{"formula": "GaNiPdSc", "sg": "F-43m", "case": "(110) slab, 4.3 Å film", "xc": "r2SCAN-L", "remark": "doubtful: it includes the strain energy of another functional's geometry", "surface energy [J/m²]": 1.16}
{"formula": "VWO4", "sg": "I41md", "case": "(110) slab, 7.1 Å film", "xc": "PBEsol", "surface energy [J/m²]": 1.27}
{"formula": "rhombohedral polonium", "case": "(10-11) slab, 13.1 Å film", "xc": "PET-MAD-S 1.6 (machine-learned potential)", "surface energy [J/m²]": 0.17}
{"formula": "Pd3MgP", "sg": "P21/m", "case": "(010) slab, 7.8 Å film", "xc": "vdW-DF-C09", "remark": "doubtful: it includes the strain energy of another functional's geometry", "surface energy [J/m²]": 1.47}